r²SCAN predicts that MgSi₂O₅ (#60) has a ρ of 2.80 g/cm3, a decomposition energy ΔEd (compound minus competing phases) of 34 meV per atom and an E_coh per atom of 6.17 eV per atom.